Computed values

| Formula | System | Method | Remark | ΔEB(C 1s) relative to gaseous Me2AlOiPr (reference C bound to 3 H and Al) [eV] |
|---|---|---|---|---|
| amorphous SiO₂ with 4.1 Si-CH₃ groups/nm² | C atom (bonded to 3 H and Al; one of 2 alike) of intact adsorbed AlMe2(OiPr), θ = 0.69 nm⁻² | PBEsol ΔSCF on r²SCAN+rVV10 geometries | not checked against measurements; one small patch, and a learned potential made the glass | -1.58 |